crystal, symmetry, system, method, result
ZrFe4As2, P42/mnm, -, "a learned potential, at 300 K with vibrations, on a structure that the potential relaxed and DFT didn't", volume at 300 K from a machine-learned potential including vibrational effects 13.81 Å³/atom
NaFe2F6 (sodium iron fluoride), P2, -, r2SCAN+U, ρ 3.71 g/cm^3
BeThF6, I-4, -, HSE06, theoretical minimum direct band gap 9.10 eV
intermetallic PtBe12, I4/mmm, -, PBE, E_f -0.09 eV atom⁻¹
Rb2NaGdF6 (rubidium sodium gadolinium fluoride), Fm-3m, -, PBE, mean atomic volume 18.8 Å³/atom
ZnZr2N2Cl4, Pmm2, -, r2SCAN+rVV10, E_f -1.88 eV atom⁻¹
KBaF3 (potassium barium fluoride), Pm-3m, -, r2SCAN, E_f -3.43 eV atom⁻¹
MgTiN2 (magnesium titanium nitride), I4_1/amd, no spin, r2SCAN, mean atomic volume 9.7 Å³/atom
LiCr2F6 (lithium chromium fluoride), P1, -, r2SCAN+U, mean atomic volume 11.8 Å³/atom
Cs2InBSe5, Cc, -, r2SCAN, ρ 4.30 g/cm^3; E_hull (compound itself excluded from the hull) 52 meV per atom; atomization energy per atom 3.37 eV atom⁻¹
intermetallic NaCaAl4, P6_3mc, -, r2SCAN, theoretical band gap 0.00 eV
CuBeP (copper beryllium phosphide), F-43m, -, PBE, E_f -0.12 eV atom⁻¹